Computed values

Within r²SCAN, PtCu5Ga2 [Pbam] is found to have a plasma frequency of 5.68 eV, a r.m.s. Fermi speed of 6.96 ×10⁵ m/s, a ρ0 × λ of 11.4 ×10⁻¹⁶ Ω m², a minimum unscreened plasma frequency of 5.46 eV, a maximum plasma frequency of 5.79 eV and a best-axis ρλ of 11.2 ×10⁻¹⁶ Ω m².
Within r2SCAN+rVV10 shifted to the HSE06 gap, CsI6K5 [C2/m, #12] is found to have a direct absorption onset at α = 1 μm⁻¹ of 4.99 eV, a computed offset of the absorption onset above the band gap of 0.03 eV, a direct absorption onset at α = 10 μm⁻¹ of 5.79 eV, an optical absorption coefficient for vertical transitions at a wavelength of 589 nm of 0.00 per μm and an ideal PCE at 0.5 μm absorber thickness (direct transitions only) of 0.0 %.